Computed values

r2SCAN meta-GGA gives Al2O3 (R-3c) (corundum-type structure, in tension along [10-10], other stresses relaxed) a bond distance r_Al–O (bond with the largest elongation, ε_tensile = 10%) of 2.189 Å, a bond distance r_Al–O (bond with the largest elongation, ε_tensile = 10.8%) of 2.242 Å and a bond distance r_Al–O (bond with the largest elongation, ε_tensile = 12.5%) of 2.355 Å.